Relaxed structures from a DFT study of interstitial W in GaAs (F-43m)

They can include metastable forms, forms that only their symmetry keeps from distorting, and reference structures, such as a clean host or a free molecule. Many lattices were held, and may come from another functional. Learned potentials proposed many of the starting structures, and made any amorphous part.

A supercell with the defect (108 As, 108 Ga and 1 W atoms, charge +2, net moment 2 μB), relaxed in HSE06:
217
Lattice="0 0 -17.0037 17.0042 0 0 0 -17.0043 0" pbc="T T T"
Ga 11.328 -17 -16.999
Ga 16.974 -16.99 -16.971
Ga 14.167 -14.163 -16.999
Ga 5.667 -11.336 -16.997
Ga 2.851 -8.483 -16.987
Ga 8.501 -8.501 -16.997
Ga 5.649 -5.684 -16.987
Ga 14.153 -2.803 -16.969
Ga 16.821 -5.771 -16.9
Ga 2.941 -2.652 -16.896
As 1.42 -4.253 -15.656
As 1.417 -15.581 -15.588
As 7.098 -15.575 -15.58
As 12.747 -15.581 -15.589
As 4.252 -12.755 -15.586
As 9.919 -12.753 -15.585
As 15.588 -12.749 -15.587
As 1.421 -9.915 -15.599
As 7.089 -9.923 -15.586
As 12.742 -9.932 -15.58
As 4.268 -7.102 -15.57
As 9.92 -7.086 -15.586
As 7.081 -4.255 -15.599
As 12.744 -4.251 -15.587
As 9.915 -1.417 -15.587
As 15.567 -1.397 -15.571
As 15.512 -7.177 -15.495
As 4.344 -1.34 -15.493
Ga 8.508 -17.002 -14.166
Ga 5.672 -14.165 -14.166
Ga 11.334 -14.168 -14.166
Ga 17.001 -14.163 -14.166
Ga 2.841 -11.336 -14.171
Ga 8.506 -11.34 -14.166
Ga 14.169 -11.342 -14.166
Ga 11.331 -8.506 -14.166
Ga 2.851 -5.684 -14.189
Ga 8.501 -5.675 -14.171
Ga 11.328 -2.831 -14.165
Ga 16.989 -2.82 -14.195
Ga 2.815 -16.969 -14.134
Ga 14.148 -16.982 -14.15
Ga 0.029 -8.545 -14.127
Ga 5.688 -8.522 -14.15
Ga 14.136 -5.649 -14.134
Ga 5.712 -2.863 -14.127
As 9.921 -15.587 -12.75
As 15.587 -15.582 -12.75
As 7.087 -12.753 -12.751
As 12.753 -12.755 -12.75
As 1.419 -12.75 -12.755
As 9.919 -9.921 -12.751
As 1.421 -7.073 -12.757
As 4.239 -4.255 -12.757
As 9.915 -4.253 -12.755
As 15.599 -4.247 -12.762
As 1.413 -1.429 -12.762
As 12.748 -1.417 -12.75
As 4.258 -15.575 -12.74
As 4.252 -9.923 -12.749
As 15.583 -9.935 -12.737
As 7.089 -7.086 -12.749
As 12.741 -7.092 -12.74
As 7.102 -1.413 -12.736
Ga 5.672 -17.003 -11.33
Ga 2.835 -14.163 -11.331
Ga 8.504 -14.17 -11.334
Ga 14.169 -14.169 -11.33
Ga 0.003 -11.347 -11.326
Ga 5.672 -11.34 -11.332
Ga 11.336 -11.338 -11.334
Ga 2.841 -8.501 -11.337
Ga 8.506 -8.506 -11.332
Ga 14.169 -8.507 -11.33
Ga -0.001 -5.668 -11.335
Ga 5.667 -5.675 -11.337
Ga 11.329 -5.669 -11.331
Ga 2.833 -2.833 -11.335
Ga 8.513 -2.837 -11.325
Ga 14.172 -2.829 -11.339
Ga 11.335 0.001 -11.33
Ga 17 -0.002 -11.339
As 1.416 -15.589 -9.924
As 7.088 -15.587 -9.917
As 12.753 -15.587 -9.917
As 4.253 -12.753 -9.919
As 9.92 -12.754 -9.918
As 15.588 -12.758 -9.914
As 1.419 -9.917 -9.923
As 7.087 -9.921 -9.919
As 12.753 -9.922 -9.917
As 4.252 -7.086 -9.918
As 9.919 -7.087 -9.919
As 15.588 -7.085 -9.923
As 1.417 -4.251 -9.922
As 7.083 -4.253 -9.923
As 12.755 -4.25 -9.924
As 4.251 -1.417 -9.923
As 9.924 -1.417 -9.914
As 15.587 -1.417 -9.92
Ga 2.839 -17.001 -8.51
Ga 0.003 -14.171 -8.501
Ga 5.672 -14.168 -8.504
Ga 11.337 -14.171 -8.501
Ga 2.835 -11.341 -8.509
Ga 8.504 -11.338 -8.502
Ga 14.169 -11.342 -8.503
Ga 5.672 -8.506 -8.507
Ga 11.334 -8.506 -8.504
Ga 17.001 -8.507 -8.509
Ga 2.834 -5.668 -8.51
Ga 8.507 -5.669 -8.509
Ga 14.166 -5.673 -8.509
Ga 0 -2.834 -8.511
Ga 5.673 -2.831 -8.51
Ga 11.337 -2.837 -8.501
Ga 8.508 0.001 -8.503
Ga 14.17 0 -8.504
As 4.249 -15.581 -7.091
As 9.921 -15.587 -7.085
As 15.585 -15.585 -7.087
As 7.088 -12.755 -7.085
As 12.753 -12.755 -7.085
As 1.416 -12.749 -7.083
As 4.258 -9.932 -7.096
As 9.921 -9.922 -7.085
As 15.587 -9.922 -7.09
As 1.417 -7.085 -7.092
As 7.098 -7.092 -7.097
As 12.747 -7.083 -7.091
As 4.251 -4.251 -7.093
As 9.914 -4.25 -7.083
As 15.59 -4.252 -7.092
As 1.419 -1.42 -7.092
As 7.088 -1.417 -7.09
As 12.751 -1.415 -7.087
Ga 0.024 -16.984 -5.688
Ga 5.688 -16.982 -5.69
Ga 2.839 -14.163 -5.671
Ga 8.508 -14.169 -5.669
Ga 14.17 -14.168 -5.668
Ga 5.672 -11.342 -5.67
Ga 11.335 -11.342 -5.669
Ga 17 -11.333 -5.666
Ga 2.815 -8.537 -5.702
Ga 8.508 -8.507 -5.67
Ga 14.148 -8.522 -5.69
Ga 11.328 -5.673 -5.672
Ga 16.973 -5.701 -5.684
Ga 5.704 -5.649 -5.703
Ga 14.15 -2.857 -5.688
Ga 2.869 -2.803 -5.685
Ga 8.499 -2.829 -5.667
Ga 11.334 0.001 -5.668
As 7.088 -15.582 -4.251
As 12.751 -15.585 -4.253
As 9.924 -12.758 -4.251
As 15.587 -12.752 -4.251
As 4.251 -12.749 -4.25
As 7.101 -9.936 -4.255
As 12.748 -9.922 -4.251
As 4.344 -7.177 -4.327
As 9.915 -7.085 -4.251
As 15.567 -7.1 -4.271
As 1.446 -4.278 -4.286
As 4.267 -1.397 -4.272
As 9.918 -1.417 -4.251
As 15.547 -1.376 -4.292
As 1.419 -15.581 -4.248
As 1.413 -9.91 -4.239
As 12.746 -4.252 -4.249
As 7.076 -4.247 -4.239
Ga 2.939 -5.772 -3.017
Ga 2.867 -16.99 -2.865
Ga 14.153 -5.701 -2.865
Ga 16.927 -2.764 -2.91
Ga 14.15 -16.984 -2.811
Ga 0 -14.162 -2.834
Ga 5.672 -14.163 -2.837
Ga 11.337 -14.171 -2.831
Ga 2.833 -11.337 -2.835
Ga 8.512 -11.347 -2.832
Ga 14.172 -11.333 -2.839
Ga 5.711 -8.545 -2.805
Ga 11.328 -8.507 -2.837
Ga 16.99 -8.476 -2.848
Ga 8.503 -5.668 -2.835
Ga 5.642 -2.82 -2.849
Ga 11.327 -2.834 -2.834
Ga 8.499 -0.002 -2.839
As 4.25 -15.581 -1.417
As 9.914 -15.589 -1.418
As 15.59 -15.581 -1.416
As 1.417 -12.75 -1.417
As 7.083 -12.75 -1.415
As 12.755 -12.749 -1.418
As 4.239 -9.915 -1.413
As 9.915 -9.917 -1.415
As 15.599 -9.91 -1.421
As 7.081 -7.073 -1.413
As 12.746 -7.085 -1.417
As 1.42 -7.015 -1.415
As 4.181 -4.253 -1.414
As 9.916 -4.251 -1.417
As 15.551 -4.278 -1.389
W 1.401 -4.235 -1.433
As 1.446 -1.387 -1.389
As 7.076 -1.429 -1.421
As 12.746 -1.42 -1.415
Ga 5.704 -16.97 -0.019
Ga 2.834 -14.162 0
Ga 8.507 -14.163 0.001
Ga -0.001 -11.337 -0.001
Ga 11.329 -11.341 0
Ga 14.136 -8.537 -0.019
Ga 11.328 -5.668 0
Ga 8.503 -2.833 -0.001
